Computed values

Calculations on hexagonal NaSnSb in P63mc with r2SCAN+rVV10 yield an occupation n_5p per Sb atom of 3.6 and a band center ε_5p − E_F of occupied Sb states of -2.95 eV.
Calculations on C17H15NO3 in P-1 with r2SCAN+rVV10 yield an occupation n_2p per C atom of 2.7, a normalized first moment of the occupied C 2p projected density of states about the VBM of -5.42 eV, an occupation n_1s per H atom of 0.7, a normalized first moment of the occupied H 1s projected density of states about the VBM of -6.11 eV, an occupation n_2p per O atom of 4.3 and a normalized first moment of the occupied O 2p projected density of states about the VBM of -4.94 eV.
With r2SCAN+rVV10, we obtain for Na3LaEr2Te6 in C2/m an occupation n_5p per Te atom of 4.8 and a normalized first moment of the occupied Te 5p projected density of states about the VBM of -1.70 eV.
Calculations on monoclinic Rb2Au3Sn2 in P21/c with r2SCAN yield an occupation n_5p per Sn atom of 3.1 and a band center ε_5p − E_F of occupied Sn states of -2.63 eV.
Calculations on Ba3Zn2In3 in Cmcm with r2SCAN yield an occupation n_5p per Ba atom of 6.0, a band center ε_5p − E_F of occupied Ba states of -13.96 eV, an occupation n_3d per Zn atom of 10, a band center ε_3d − E_F of occupied Zn states of -7.16 eV, an occupation n_5s per In atom of 1.6 and a band center ε_5s − E_F of occupied In states of -5.17 eV.
With r2SCAN+rVV10, we obtain for La2ZrSe5 in Pnma an occupation n_5d per La atom of 1.8, an occupation n_4f per La atom of 0.2, a normalized first moment of the occupied La 4f projected density of states about the VBM of -1.85 eV, an occupation n_4d per Zr atom of 2.6, an occupation n_4p per Se atom of 4.6 and a normalized first moment of the occupied Se 4p projected density of states about the VBM of -2.63 eV.
Calculations on hexagonal La2Rh7 in P63/mmc with r2SCAN yield an occupation n_5d per La atom of 2.1, a band center ε_5d − E_F of occupied La states of -2.52 eV, an occupation n_4f per La atom of 0.2, a band center ε_4f − E_F of occupied La states of -1.69 eV, an occupation n_4d per Rh atom of 8.2 and a band center ε_4d − E_F of occupied Rh states of -2.43 eV.
Calculations on tetragonal Ta2FePd9 in P4/mmm with r2SCAN yield an occupation n_5d per Ta atom of 3.7, a band center ε_5d − E_F of occupied Ta states of -4.03 eV, an occupation n_3d per Fe atom of 6.4, a band center ε_3d − E_F of occupied Fe states of -3.71 eV, an occupation n_4d per Pd atom of 9.2 and a band center ε_4d − E_F of occupied Pd states of -3.93 eV.
Calculations on trigonal palladium thiophosphate in P-3m1 with r2SCAN+rVV10 yield an occupation n_4d per Pd atom of 8.9, a normalized first moment of the occupied Pd 4d projected density of states about the VBM of -2.25 eV, an occupation n_3p per P atom of 2.8, an occupation n_3p per S atom of 4.4 and a normalized first moment of the occupied S 3p projected density of states about the VBM of -3.05 eV.
With r2SCAN, we obtain for hexagonal NaNbO2 in P63/mmc an occupation n_4d per Nb atom of 3.3, a normalized first moment of the occupied Nb 4d projected density of states about the VBM of -3.80 eV, an occupation n_2p per O atom of 5.0 and a normalized first moment of the occupied O 2p projected density of states about the VBM of -5.67 eV.
With r2SCAN, we obtain for YIrAl4 in Cmcm an occupation n_4d per Y atom of 2.2, a band center ε_4d − E_F of occupied Y states of -2.43 eV, an occupation n_5d per Ir atom of 8.3, a band center ε_5d − E_F of occupied Ir states of -3.37 eV, an occupation n_3p per Al atom of 2.1 and a band center ε_3p − E_F of occupied Al states of -3.45 eV.
Calculations on orthorhombic CaCu2Ga5 in Immm with r2SCAN yield an occupation n_3d per Cu atom of 9.7, a band center ε_3d − E_F of occupied Cu states of -3.95 eV, an occupation n_4s per Ga atom of 1.2, a band center ε_4s − E_F of occupied Ga states of -6.50 eV, an occupation n_4p per Ga atom of 2.3 and a band center ε_4p − E_F of occupied Ga states of -3.89 eV.
Calculations on CsAs in P-62m with r2SCAN+rVV10 yield an occupation n_5p per Cs atom of 5.9, a normalized first moment of the occupied Cs 5p projected density of states about the VBM of -9.84 eV, an occupation n_4s per As atom of 1.7, a normalized first moment of the occupied As 4s projected density of states about the VBM of -10.26 eV, an occupation n_4p per As atom of 3.9 and a normalized first moment of the occupied As 4p projected density of states about the VBM of -2.31 eV.
Calculations on monoclinic ordered LaI0.5Cl2.5 in Pm with r2SCAN+rVV10 yield an occupation n_5d per La atom of 1.6, an occupation n_4f per La atom of 0.2, a normalized first moment of the occupied La 4f projected density of states about the VBM of -1.64 eV, an occupation n_5p per I atom of 5.2, a normalized first moment of the occupied I 5p projected density of states about the VBM of -0.68 eV and an occupation n_3p per Cl atom of 5.4.
Calculations on tetragonal Ba2Mg4ZnIn3 in P-4m2 with r2SCAN yield an occupation n_5p per Ba atom of 6.0, a band center ε_5p − E_F of occupied Ba states of -13.78 eV, an occupation n_3d per Zn atom of 10, a band center ε_3d − E_F of occupied Zn states of -7.21 eV, an occupation n_5s per In atom of 1.7 and a band center ε_5s − E_F of occupied In states of -5.36 eV.
With r2SCAN+rVV10, we obtain for hexagonal KBaAs in P63/mmc an occupation n_3p per K atom of 6.0, a normalized first moment of the occupied K 3p projected density of states about the VBM of -15.66 eV, an occupation n_5p per Ba atom of 6.0, a normalized first moment of the occupied Ba 5p projected density of states about the VBM of -13.59 eV, an occupation n_4s per As atom of 1.8 and a normalized first moment of the occupied As 4s projected density of states about the VBM of -9.22 eV.
Calculations on Ta4MoS10 in Cm with r2SCAN+rVV10 yield an occupation n_5d per Ta atom of 3.8, an occupation n_4d per Mo atom of 5.1, a band center ε_4d − E_F of occupied Mo states of -2.93 eV, an occupation n_3p per S atom of 4.4 and a band center ε_3p − E_F of occupied S states of -3.32 eV.
Calculations on rhombohedral FeNiCu2 in R3m with r2SCAN yield an occupation n_3d per Fe atom of 6.7, a band center ε_3d − E_F of occupied Fe states of -2.89 eV, an occupation n_3d per Ni atom of 8.8, a band center ε_3d − E_F of occupied Ni states of -2.17 eV, an occupation n_3d per Cu atom of 9.8 and a band center ε_3d − E_F of occupied Cu states of -3.09 eV.
Calculations on monoclinic Sc6SnAs2Te3 in C2/m with r2SCAN yield an occupation n_5p per Te atom of 4.7 and a band center ε_5p − E_F of occupied Te states of -4.01 eV.
Calculations on hexagonal K3MgIr2O9 in P63/mmc with r2SCAN yield an occupation n_3p per K atom of 6.0, a band center ε_3p − E_F of occupied K states of -12.06 eV, an occupation n_5d per Ir atom of 6.0, a band center ε_5d − E_F of occupied Ir states of -5.42 eV, an occupation n_2p per O atom of 4.9 and a band center ε_2p − E_F of occupied O states of -3.17 eV.
Calculations on CuMgScSe3 in Cmcm with r2SCAN yield an occupation n_3d per Cu atom of 9.7, a normalized first moment of the occupied Cu 3d projected density of states about the VBM of -2.50 eV, an occupation n_3d per Sc atom of 1.7, an occupation n_4p per Se atom of 5.0 and a normalized first moment of the occupied Se 4p projected density of states about the VBM of -3.40 eV.
Calculations on monoclinic K2PbUTe4 in P2/m with r2SCAN+rVV10 yield an occupation n_3p per K atom of 6.0, a normalized first moment of the occupied K 3p projected density of states about the VBM of -14.05 eV, an occupation n_6s per Pb atom of 2.0, a normalized first moment of the occupied Pb 6s projected density of states about the VBM of -7.28 eV, an occupation n_6p per Pb atom of 1.8 and an occupation n_6d per U atom of 2.4.
With r2SCAN, we obtain for orthorhombic Zn2PtO4 in Imma an occupation n_3d per Zn atom of 9.9, a normalized first moment of the occupied Zn 3d projected density of states about the VBM of -5.31 eV, an occupation n_5d per Pt atom of 7.6, a normalized first moment of the occupied Pt 5d projected density of states about the VBM of -4.25 eV, an occupation n_2p per O atom of 5.1 and a normalized first moment of the occupied O 2p projected density of states about the VBM of -4.30 eV.
Calculations on tetragonal YPd9Bi2 in P4/mmm with r2SCAN yield an occupation n_4d per Y atom of 1.9, a band center ε_4d − E_F of occupied Y states of -3.08 eV, an occupation n_4d per Pd atom of 9.3, a band center ε_4d − E_F of occupied Pd states of -2.91 eV, an occupation n_6s per Bi atom of 1.7 and a band center ε_6s − E_F of occupied Bi states of -11.52 eV.